Computed values

ωB97X-D3(BJ) gives gaseous BaCl2⁻ (doublet, anion of: barium dichloride) a center-to-ligand Ba-Cl separation of 2.785 Å and an angle between two Ba–Cl bonds of 118 °.